Formula	Symmetry	Theory	Volumetric mass density [g cm⁻³]	Average nearest-neighbor distance [Å]	Unit-cell edge length a [Å]	Cell length c [Å]	Mean interatomic distance between molybdenum and its 6 nearest neighbouring atoms [Å]	Mean interatomic distance between vanadium and its 6 nearest neighbouring atoms [Å]
V2MoN3	R32, #155	DFT (r2SCAN)	7.320	2.079	4.825	8.097	2.109	2.095